At the DFT (r2SCAN) level, SrAl₂As₂ (space group P2/m) shows an electron effective mass along b of 0.14 m₀, a m_e* (17° from a*) of 0.86 m₀ and an electron effective mass at 17° from the c axis of 1.3 m₀.

According to DFT (r2SCAN), Rh₆SnSb (space group Fm3̄m) has a K_0 of 224 GPa.

At the DFT (r2SCAN) level, Ti3Pt2Ga3 (space group P-62m) shows a total spin mag. moment incl. SO coupling of 0.33 μB per formula unit.

According to DFT (r2SCAN), Ta₄SiB (space group P4/mcc) has an electric field gradient (EFG) V_zz at boron nuclei of 1.19 ×10²¹ V/m², a η_Q(B) of 0.00, a magnitude of the B quadrupole coupling constant of 1.16 MHz and a max. NQR freq. (B) of 0.582 MHz.

According to DFT (r2SCAN), Cu₃Si₂ (space group R3̄m) has a Re(ε) at 633 nm of -13 and an imaginary permittivity ε″ at 633 nm of 23.

At the DFT (r2SCAN) level, Ba₂NiZnN (space group P4/mmm) shows a 5p orbital population per Ba atom (occupied states) of 6.0, an E_F-referenced center of mass of the occupied Ba 5p partial DOS of -13.85 eV, a 3d orbital population per Ni atom (occupied states) of 8.6, an E_F-referenced center of mass of the occupied Ni 3d partial DOS of -2.30 eV, a 3d orbital population per Zn atom (occupied states) of 10 and an E_F-referenced center of mass of the occupied Zn 3d partial DOS of -7.50 eV.

According to DFT (r2SCAN), HfCo3P2 (space group C2/m) has a ⟨q_Bader⟩(Hf) of 1.83 e, a ⟨q_Bader⟩(Co) of -0.07 e and a ⟨q_Bader⟩(P) of -0.82 e.

According to r2SCAN+U, CoGaTeO₆ (space group C2/c) has a hole mass 10° off the c-axis of 2.4 m₀, an effective mass of holes at 10° to the bc-plane normal of 7.7 m₀ and a hole mass along the b-axis of 8.6 m₀.